First-principles data

MACE-MPA-0 (machine-learned potential) predicts that La3AgO6 (P2/m) has a formation energy from the elements of -2.80 eV atom⁻¹.

HSE gives YbHg (Pm-3m) (remark: doubtful) a DOS near E_F (about ±0.4 eV) of 0.438 states/eV per atom.

PET-OMat-S (machine-learned potential) predicts that SrRh₂Sn₂ (I4/mmm) has an incompressibility of 71 GPa.

r²SCAN gives LaYAg2O2 (Imma) an average distance between Y and its 4 nearest neighbours of 2.222 Å.